PBEsol gives the nickel impurity atom on the (111) facet of rhodium (Fm-3m) (unreconstructed stepped (332) surface, 12.3 Å wide terraces, close-packed B steps with triangular microfacets, one first-layer Rh at the step bottom replaced by Ni every 8.0 Å along the step) a μ(Ni) of 0.0 Bohr magnetons.
r2SCAN predicts that nickel diffusing by the vacancy mechanism in dititanium nitride (P4_2/mnm) (on the Ti sublattice, in a pair with one Ti vacancy) has a magnetic moment of Ni at the transition state of 0.0 Bohr magnetons, a V_rel (saddle point) of -5.9 Å³ and a shortest Ni–N separation in the transition-state geometry of 1.95 angstrom.